According to DFT (r2SCAN), Pd at an interstitial site (Pd_{i}) in beta-Si3N4 has a Bader charge of the Pd atom in charge state +2 of 0.71 e, a Bader charge of the Pd atom in charge state +1 of 0.43 e, a Bader charge of the Pd atom in charge state 0 of -0.02 e and a Bader charge of the Pd atom in charge state -2 of -0.80 e.